First-principles data

According to PBEsol, Hg substituting for Zn in ScHf2Rh4Zn in R-3m (1 in 4) has an electronic density of states near the Fermi level (within about 0.4 eV) of 0.556 states/eV per atom.
According to r²SCAN, monoclinic Cd₈Te₃Se₄S in Cm has a V/N of 30.7 A^3/atom.